First-principles data

Compound & Symmetry & System & Functional & Result \\
\hline
rhombohedral I6 Li2 Zr1 & R$\bar{3}$, No. 148 & - & HSE06 hybrid DFT & calculated minimum direct band gap 2.64 eV \\
orthorhombic La1 Pt1 Y2 & Pnma, No. 62 & - & r2SCAN meta-GGA & ΔH$_{f}$ -0.7 eV atom⁻¹ \\
orthorhombic Ba4 I2 O3 & C222, No. 21 & - & r²SCAN+rVV10 & crystal density 5.15 g/cm^3; E$_{hull}$ (compound itself excluded from the hull) 50 meV per atom; E$_{coh}$ 4.87 eV atom⁻¹ \\
Pd5PbP & P4/mmm & - & r2SCAN meta-GGA & crystal density 11.33 g/cm^3; E$_{hull}$ (compound itself excluded from the hull) -3 meV per atom; E$_{coh}$ 4.26 eV atom⁻¹; DOS at the Fermi level 0.38 per eV per atom \\
(001) tetragonal B2 Ba1 H1 Ir2 surface & I4mm, No. 107 & another cut & r2SCAN meta-GGA & E$_{surf}$ 0.9 J m⁻² \\
(100) orthorhombic Bi3 Ni1 surface & Pnma, No. 62 & no spin & r²SCAN+rVV10 & E$_{vac}$ − E$_{F}$ 3.7 eV \\
single Ti dopant in HfO$_{2}$ at a relative chemical potential Δμ(O) of −3 eV & - & - & VASP (HSE06 single points, Freysoldt) & optical trap depth of the first electron 2.69 eV; binding energy 0.000 eV \\
ZnTe:Li ([Li] = 10^20.2 cm⁻³, growth temperature 600 °C, anion share 1) & - & - & VASP (PBEsol) & log10 of the p-type carrier density in 1/cm³ 19.99; log10 of the number of compensating elementary charges per cm³ 18.47; log₁₀ solid solubility (cm⁻³) 20.29; μ − μ$_{sat}$ -0.0155 eV \\
tetragonal Ba1 Be1 Ir1 & P4/nmm, No. 129 & - & r²SCAN+rVV10 & ΔH$_{f}$ -0.2 eV atom⁻¹ \\
PbAs2O6 & P-31m & - & HSE06+D3 & net spin moment 0.0 μB per atom \\
beryllium-doped GaAs containing 10 mol% GaP, with a dopant concentration of 10^19.3 cm⁻³, after growth in 10^−1 bar of hydrogen at 1000 °C and anion share 0.5 followed by annealing at 475 °C & - & - & VASP (PBEsol) & log10 of the p-type carrier density in 1/cm³ 19.28; μ − μ$_{sat}$ -0.787 eV \\
tetragonal Ba1 Bi1 F1 Mg3 Pb1 & P4/nmm, No. 129 & - & r2SCAN meta-GGA & ΔH$_{f}$ -1.3 eV atom⁻¹ \\